DFT results

transition-state theory with Eckart tunneling on ωB97M-V//ωB97X-D3(BJ) run on the gas-phase ligand exchange TaH2(CH3)Cl2 + SiH4 → TaH3Cl2 + SiH3CH3 (remark: not checked against measurements) finished: log10 of the reaction probability per collision (100 °C, high-pressure limit) = -17.0, log10 of the reaction probability per collision (200 °C, high-pressure limit) = -14.4, log10 of the reaction probability per collision (300 °C, high-pressure limit) = -12.7, log10 of the reaction probability per collision (400 °C, high-pressure limit) = -11.5